Computed values

| Compound | Space group | Case | Theory | Remark | Calculated band gap [eV] | measured |
|---|---|---|---|---|---|---|
| Bi3 Mn1 Rh1 | Cmmm, #65 | - | PBEsol+DMFT | - | 0.00 | - |
| Au3 P1 S2 Te2 | Pc, #7 | - | PBE0 | - | 1.57 | - |
| As2 Be1 | C2/c, #15 | external pressure of 8 GPa | revPBE0 | - | 1.69 | - |
| ScPS4 | P-1 | -2.25% biaxial strain in the (001) plane, other dimensions held | MN15 | - | 4.48 | - |
| Cu1 V2 | Fmmm, #69 | - | TPSS | - | 0.00 | - |
| I2 Pd1 Te1 | P21/m, #11 | under +0.75% shear between [100] and [010] | v2-sregTM | doubtful: this method may have relaxed the cell to another structure than the given one | 0.00 | - |
| Al2 Co1 Ni1 | Pmma, #51 | - | LDA | - | 0.00 | - |
| antiperovskite Lu3AlC | Pm-3m, #221 | lattice fixed to that of Lu3TlC | LDA | - | 0.00 | - |
| stannite Cu2ZnSiTe4 | I-42m, #121 | +3% (110) biaxial strain | GW (G₀W₀@r²SCAN) | - | 0.57 | unstrained Cu2ZnSiTe4 (stannite, I-42m): band gap = 1.47 eV (300 K, direct) |
| TiZr2C2 | Immm | +3% biaxial strain in the (001) plane, other dimensions held | r²SCAN+SOC | - | 0.00 | - |
| AgCdGaTe2Se | Cc | -3% biaxial strain in the (100) plane | HSE06 | - | 0.99 | - |
| C14H18Br2At2N2 | P-1, #2 | external pressure of 4.5 GPa | HSE06 | doubtful: the cell isn't fully relaxed | 3.17 | - |
| Ag2 Ga1 In1 Se1 Te3 | P1, #1 | P1-ordered, unlike-pair fraction 67% | r2SCAN | - | 0.61 | - |
| Cu1 Sc3 Se7 Sn1 | P63, #173 | - | CAM-B3LYP | - | 4.29 | - |
| Mo1 O12 Y6 | R-3, #148 | - | PBEsol | - | 2.30 | - |
| C1 Co1 N2 | P63/mmc, #194 | - | mBEEF | - | 0.00 | - |